Calculated properties

Calculations on an O atom (neighbours Zn at 1.90 Å (which has 4 O), Zn at 1.96 Å (4 O), Zn at 1.98 Å (4 O), Zn at 2.05 Å (5 O); 2.6 Å from the defect) at interstitial H (charge -1; as H on metal; nearest metals Zn at 1.6 Å, Zn at 1.7 Å, Zn at 2.5 Å, Zn at 2.9 Å and Zn at 3.1 Å) in a-InGaZnO4 at a low density of 5.53 g/cm³ with r²SCAN (remark: not checked against measurements; a learned potential made the glass; usually not the lowest form at this charge; includes a lasting rearrangement of the glass; without the cell's charged background, about 0.2 eV higher per unit of positive charge; with the core hole its sign may differ) yield an initial-state O 1s core-level binding energy shift relative to the O average in the defect-free film of -0.39 eV and an initial-state O 1s core-level binding energy shift relative to the same atom in the defect-free structure of -0.78 eV.